DFT results

r2SCAN+U+rVV10 gives CrBrCl (Cm, No. 8) an effective mass of holes at 3° to the a-axis of 2.9 mₑ, a hole effective mass along the b axis of 6.8 mₑ and a hole effective mass at 3° from the c* axis of 26 mₑ.